[PET-OMat-S (machine-learned potential)] HfZrRu2 (Fm-3m): mixing enthalpy with respect to Pm-3m ZrRu and Pm-3m HfRu = 1.058 meV per atom